compound; symmetry; method; result
MgCu4Zn8; I4/mmm; r²SCAN; bulk modulus B_0 108 GPa
Mg3NiPd2Ga3; P-62m; r²SCAN; "Ni 3d electron count per atom (filled states) 8.9; E_F-referenced center of mass of the occupied Ni 3d partial DOS -1.98 eV; Pd 4d electron count per atom (filled states) 9.5; E_F-referenced center of mass of the occupied Pd 4d partial DOS -3.38 eV; Ga 4s electron count per atom (filled states) 1.4; E_F-referenced center of mass of the occupied Ga 4s partial DOS -6.37 eV"
rocksalt calcium polonide; -; r²SCAN+rVV10; "average Bader volume of Ca 15.3 Å3; average Bader volume of Po 53.4 Å3"
Cu2F9K3Zn; C2, monoclinic; r²SCAN+U; "average QTAIM charge of K 0.90 e; average QTAIM charge of Cu 1.44 e; average QTAIM charge of Zn 1.52 e; average QTAIM charge of F -0.79 e"
Bi2Pd2ScY; Pm, monoclinic; r²SCAN; formation energy per atom -0.97 eV per atom
Y5Mg2Fe2; Cmce; r²SCAN; formation energy per atom 0.07 eV per atom
CrVO4; P21; r²SCAN+U; "absolute value of the nuclear quadrupole coupling constant of vanadium 6.34 MHz; max. NQR freq. (V) 1.29 MHz"
WFeRuZn; F-43m; r²SCAN; net spin moment 0.00 μB/atom
Ag2EuF8Na; I422, tetragonal; r²SCAN; formation energy per atom -2.51 eV per atom
Y2Pt4Ga3; Cmce; r²SCAN; "width of the energy range where the principal components of Re ε differ in sign 0.00 eV; ⟨ε_2^inter⟩ (800–2500 nm) 39"
GdY2PtAu2In3; Amm2; r²SCAN; DOS at E_F 0.41 per eV per atom
PdAu14In; Amm2; r²SCAN; "In 5p electron count per atom (filled states) 2.3; E_F-referenced center of mass of the occupied In 5p partial DOS -4.43 eV"